Ba2HfMnO6 [P4/mmm] / AM05 (remark: not the ground state) / N(EF): 0.169 states/eV per atom / near-EF spin polarization: 99.99 % / largest atomic spin magnetic moment: 2.775 Bohr magnetons
HfWZr2Si4 [Pm], on the lattice of HfWTi2Si4 / PBE / DOS near EF (about ±0.2 eV): 0.474 states/eV per atom
TiVAs4 [Pnnm] / PBE / heat of formation: -0.44 eV atom⁻¹
LaSc2Ga3N6 [P3m1] / PET-MAD-S 1.6 (machine-learned potential) / heat of formation: -0.96 eV atom⁻¹
tantalum diboride [P6/mmm], in the unit cell of VB2 / r2SCAN (remark: without LO-TO splitting) / top zone-centre optical mode: 972 cm⁻¹
Mg2Br3I [P3m1], external pressure of 3 GPa / HSE06@PBE / theoretical lowest direct band-gap energy E_dir: 4.088 eV
tungsten triselenide [P4/mbm], -0.75% biaxial strain parallel to (001) / PBE+D3(BJ) / elastic strain energy: 0.274 meV per atom / average in-plane stress (σxx + σyy)/2 (tensile > 0): -0.146 GPa
La2Au4ZnGe [R-3m] / SevenNet-l3i5 (machine-learned potential) / heat of formation: -0.62 eV atom⁻¹
HfTiV2S8 [Cmm2] / PBE / magnetization M: 0.16 μ_B/atom
Fe3In [Pm-3m] / PBE / magnetization M: 1.76 μ_B/atom
ZrTaSiGe [Pmm2] / r2SCAN / volume per atom: 17.4 Å³ per atom
Mo2S3Se, sheet, +1% biaxial strain in its plane / SCAN (remark: doubtful) / IP: 6.15 eV